{"compound": "Mg4 Rb1 Sb3", "space_group": "R-3m, #166", "system": "neutral Rb_i, 32-atom cell", "method": "rSCAN", "remark": "doubtful: the moment doesn't fit the electron count, so bands are partly filled on this k-mesh", "net magnetic moment of the simulation cell (spin only) [μ_B]": 0.555, "maximum local spin moment [μ_B]": 0.018}
{"compound": "Ir5 Ta3", "space_group": "Cmmm, #65", "system": "neutral V_Ta (next to 8 Ir and 4 Ta), 32-atom cell, Ir-rich", "method": "r²SCAN", "formation energy [eV]": 0.88}